DFT results

Formula	Space group	System	Method	Remark	Principal ⁶⁷Zn hyperfine value (smallest in size) [MHz]	Principal ⁶⁷Zn hyperfine value (middle in size) [MHz]	Principal ⁶⁷Zn hyperfine value (largest in size) [MHz]
rutile TiO2	P42/mnm	Zn on Ti's site, charge -1, spin 1/2, about Cs symmetry, nucleus: Zn with 6 O at 2.05 to 2.11 Å, part of the defect, 2.11 Å from the atom with the most spin	HSE06	this charge is never the stable one; the isotropic part lacks core polarization	-9.38	-9.48	-11.1
c-In₂O₃	-	N substitutional on O neighboring a Zn substitutional on In (NO–ZnIn), charge -1, spin 1/2, on the In site with 6 O at a mean 2.19 Å, about C1 symmetry, nucleus: Zn with 5 O at 2.01 to 2.22 Å, part of the defect, 2.63 Å from the atom with the most spin	HSE06	the isotropic part lacks core polarization	-9.19	-14.4	-14.9